Computed values

## MgTiZn6 [P4/mmm]
r²SCAN results
ρ × λ (worst axis): 11.2 ×10⁻¹⁶ Ω m²

## Au2AgRhBa6 [R3]
r²SCAN results
ρ × λ (worst axis): 66.6 ×10⁻¹⁶ Ω m²

## LaNiAl3 [I4mm]
r²SCAN results
ρ × λ (worst axis): 14.5 ×10⁻¹⁶ Ω m²

## Cu2Pt3Pd7 [P2/m]
r²SCAN results
ρ × λ (worst axis): 12.4 ×10⁻¹⁶ Ω m²
current spin polarisation P: 16 %

## IrAcAsO [P4/nmm]
r²SCAN results
ρ × λ (worst axis): 338 ×10⁻¹⁶ Ω m²

## CuSr3Ge2 [Pnma]
r²SCAN results
ρ × λ (worst axis): 217 ×10⁻¹⁶ Ω m²

## ZrTaGa [P4/nmm]
r²SCAN results
ρ × λ (worst axis): 20.7 ×10⁻¹⁶ Ω m²

## Sn4Au3PdLa2 [P-4m2]
r²SCAN results
ρ × λ (worst axis): 30.4 ×10⁻¹⁶ Ω m²

## ZnRu3La3 [P2_1/m]
r²SCAN results
ρ × λ (worst axis): 32.7 ×10⁻¹⁶ Ω m²

## Zr2Pt9Ag [P4/mmm]
r²SCAN results
ρ × λ (worst axis): 15.9 ×10⁻¹⁶ Ω m²

## Al3Au8Cu2 [Cmmm]
r²SCAN results
ρ × λ (worst axis): 16.8 ×10⁻¹⁶ Ω m²

## Pt4NiSc5 [P4/mmm]
r²SCAN results
ρ × λ (worst axis): 9.20 ×10⁻¹⁶ Ω m²